reaction TiCpCl2* → TiCl2* + (Cp)* on Si-terminated TiSi(210) (axes b < c < a)
functional: rev-vdW-DF2
remark: this method missed its lab check; DFT didn't follow the whole path
activation energy (E_a) relative to the adsorbed reactant state: 1.17 eV

the reaction iPr-dad* → CH3CH(CH2)NCHCHNCH(CH3)CH3* + H* on Al-terminated NiAl(100), iPr-dad: 1,4-diisopropyl-1,4-diazabutadiene
functional: rev-vdW-DF2
remark: this method missed its lab check
activation energy (E_a) relative to the adsorbed reactant state: 1.31 eV
transition-state energy relative to the gas-phase reactant: -2.85 eV

SiCl₃* → SiCl₂* + Cl* over Ni-terminated δ-Ni₂Si(100) (axes b < a < c) in the presence of 13.4 Si per nm², 1.05 nm² cell
functional: RPBE//rev-vdW-DF2
remark: the surface itself rearranges; the barrier may be too high, as the path starts above the reactants' lowest state; the saddle has no imaginary mode on a rigid slab
activation energy (E_a) relative to the adsorbed reactant state: 0.82 eV

the reaction HI* → H* + I* on Si/Ti-terminated Ti5Si3(0001)
functional: r2SCAN+rVV10//rev-vdW-DF2
remark: the same calculation in rev-vdW-DF2 missed its lab check; run without spin, with rev-vdW-DF2's change with spin added; the program warned about an electronic state; the saddle is mainly another motion than the bond's breaking
activation energy (E_a) relative to the adsorbed reactant state: 0.05 eV
transition-state energy relative to the gas-phase reactant: -0.82 eV

hydrogen transfer from adsorbed CH₃CH to the Si-terminated HfSi(210) surface (b < c < a setting) to form adsorbed CH₂CH
functional: rev-vdW-DF2
remark: this method missed its lab check
activation energy (E_a) relative to the adsorbed reactant state: 0.79 eV

the reaction CH3NH* → CH2NH* + H* on Mo/Si-terminated tetragonal MoSi2(110)
functional: RPBE//rev-vdW-DF2
activation energy (E_a) relative to the adsorbed reactant state: 1.09 eV

formation of Rh(CH₂CHCH)(CO)₂* and H* from Rh(CH₂CHCH₂)(CO)₂* on the Al/Rh-terminated RhAl(110) slab with CH₃ preadsorbed at a surface density of 5.9 nm⁻², 1.01 nm² cell
functional: RPBE//rev-vdW-DF2
remark: the barrier may be too high, as the path starts above the reactants' lowest state; the layer rearranges into a higher form than its reference, and a lower one may exist; the reactant is unbound in this method, so this means little
activation energy (E_a) relative to the adsorbed reactant state: 1.83 eV

CH₃C(O)₂CHC(C)O* → CH₃C(O)₂CHCO* + C* on Rh(100)
functional: RPBE//rev-vdW-DF2
activation energy (E_a) relative to the adsorbed reactant state: 0.85 eV

the reaction Ti(N(CH3)2)Cl2* → TiCl2* + N(CH3)2* on Si-terminated C49-TiSi2(021) (axes a < c < b)
functional: rev-vdW-DF2
remark: this method missed its lab check
activation energy (E_a) relative to the adsorbed reactant state: 0.14 eV

reaction Ir(EtCp)(CO)2* → Ir(cyclo[C(CHCH3)CHCHCHCH])(CO)2* + H* on Ir(111) precovered with 5.6 CO per nm², 1.61 nm² cell
functional: r2SCAN+rVV10//rev-vdW-DF2
remark: the same calculation in rev-vdW-DF2 missed its lab check on clean surfaces' barriers
activation energy (E_a) relative to the adsorbed reactant state: 0.70 eV

reaction SiH3CH3* → CH3* + SiH3* on Si-terminated PtSi(011) (axes b < a < c) precovered with 3.8 CH3 per nm², 1.58 nm² cell
functional: rev-vdW-DF2
remark: this method missed its lab check on clean surfaces' barriers
activation energy (E_a) relative to the adsorbed reactant state: 1.30 eV
transition-state energy relative to the separately adsorbed products: 2.55 eV
transition-state energy relative to the gas-phase reactant: 0.98 eV

the reaction (CH3)2NNH2* → N(CH3)2* + NH2* on Ru(0001) precovered with 2.9 CH2CHCH2 per nm², 1.02 nm² cell
functional: r2SCAN+rVV10//rev-vdW-DF2
remark: the same calculation in rev-vdW-DF2 missed its lab check on clean surfaces' barriers
activation energy (E_a) relative to the adsorbed reactant state: 0.49 eV
E_TS(covered) − E_TS(clean), both relative to the gas phase: 0.80 eV

reaction IrF6* → IrF5* + F* on Si-terminated IrSi(011) (axes b < a < c) precovered with 7.6 CH3 per nm², 1.57 nm² cell
functional: rev-vdW-DF2
remark: this method missed its lab check on clean surfaces' barriers; the layer rearranges into a higher form than its reference, and a lower one may exist
activation energy (E_a) relative to the adsorbed reactant state: 0.19 eV

the reaction HCl* → Cl* + H* on Si-terminated NbSi2(10-12) precovered with 5.2 Cl per nm², 1.53 nm² cell
functional: r2SCAN+rVV10//rev-vdW-DF2
remark: the same calculation in rev-vdW-DF2 missed its lab check on clean surfaces' barriers
activation energy (E_a) relative to the adsorbed reactant state: 0.29 eV
transition-state energy relative to the separately adsorbed products: 1.40 eV

surface reaction CH₃C(CH₂)₂NH₂_ads → CH₃C(CH)(CH₂)NH₂_ads + H_ads on single-crystal Pt(111)
functional: r2SCAN+rVV10//rev-vdW-DF2
remark: the same calculation in rev-vdW-DF2 missed its lab check
activation energy (E_a) relative to the adsorbed reactant state: 1.25 eV

dissociation of adsorbed CH₂NH into CHNH* and H* on Al-terminated ZrAl₃(110) (D0₂₃ structure)
functional: r2SCAN+rVV10//rev-vdW-DF2
remark: the same calculation in rev-vdW-DF2 missed its lab check
activation energy (E_a) relative to the adsorbed reactant state: 0.80 eV
transition-state energy relative to the gas-phase reactant: -1.12 eV

reaction SiHCl3* → SiHCl2* + Cl* on Si-terminated MnP-type RhSi(011) (axes b < a < c) precovered with 3.8 CH2CHCH2 per nm², 1.58 nm² cell
functional: optB88-vdW//rev-vdW-DF2
remark: the same calculation in rev-vdW-DF2 missed its lab check on clean surfaces' barriers; the layer has a lower arrangement that the search missed; the layer rearranges into a higher form than its reference, and a lower one may exist; the saddle is mainly another motion than the bond's breaking; further bonds break past the saddle
activation energy (E_a) relative to the adsorbed reactant state: 0.44 eV

the reaction CH2OH* → HCHO* + H* on Al/Ru-terminated RuAl(110)
functional: r2SCAN+rVV10//rev-vdW-DF2
remark: the same calculation in rev-vdW-DF2 missed its lab check; the slab's lower magnetic state isn't used
activation energy (E_a) relative to the adsorbed reactant state: 0.78 eV

loss of one H atom from adsorbed CH₃CH₂OH to the Mo(110) surface, leaving CH₃CH₂O* and H*, at a chlorine precoverage of 8.9 atoms per nm², 1.12 nm² cell
functional: r2SCAN+rVV10//rev-vdW-DF2
remark: the same calculation in rev-vdW-DF2 missed its lab check on clean surfaces' barriers
activation energy (E_a) relative to the adsorbed reactant state: 0.65 eV
transition-state energy relative to the gas-phase reactant: 0.33 eV

decomposition of adsorbed SiI to I and Si adatoms over cobalt/silicon-terminated CoSi₂(110)
functional: r2SCAN+rVV10//rev-vdW-DF2
remark: the same calculation in rev-vdW-DF2 missed its lab check
activation energy (E_a) relative to the adsorbed reactant state: 0.54 eV

reaction Cu(Me-amd)* → Cu* + Me-amd* on Al-terminated θ-CuAl2(001) precovered with 15.7 Al per nm², 1.46 nm² cell, Me-amd: N,N'-dimethylacetamidinate
functional: RPBE//rev-vdW-DF2
remark: the surface itself rearranges; an adsorbed state may be short-lived
activation energy (E_a) relative to the adsorbed reactant state: 0.46 eV

H transfer from adsorbed CH₃CH(CH₃)NCHCH₃ to the Ni/Si-terminated NiSi(010) surface (unit cell with b < a < c) to give CH₃CH(CH₃)NCCH₃* and H*
functional: optB88-vdW//rev-vdW-DF2
remark: the same calculation in rev-vdW-DF2 missed its lab check
activation energy (E_a) relative to the adsorbed reactant state: 0.75 eV
transition-state energy relative to the gas-phase reactant: -1.48 eV

the reaction Mo(cyclo[CCHCHCHCHCH])(C6H6)* → Mo(C6H6)* + cyclo[CCHCHCHCHCH]* on Si-terminated Mo5Si3(110)
functional: optB88-vdW//rev-vdW-DF2
remark: the same calculation in rev-vdW-DF2 missed its lab check
activation energy (E_a) relative to the adsorbed reactant state: 0.74 eV

reaction Ru(CO)4* → Ru(CO)3* + CO* on Ru/Si-terminated CsCl-type RuSi(110) precovered with 10.3 H per nm², 0.97 nm² cell
functional: RPBE//rev-vdW-DF2
remark: the layer rearranges into a higher form than its reference, and a lower one may exist; it may split as it lands; only an estimate, as no saddle converged
activation energy (E_a) relative to the adsorbed reactant state: 0.07 eV